Calculated properties

| crystal | symmetry | theory | remark | mixing enthalpy with respect to P-1 Ba<sub>2</sub>IrBiO<sub>6</sub> and P-1 Sr<sub>2</sub>IrBiO<sub>6</sub> [meV per atom] |
|---|---|---|---|---|
| BaSrIrBiO6 | P1 | DFT (r2SCAN) | doubtful | 9.627 |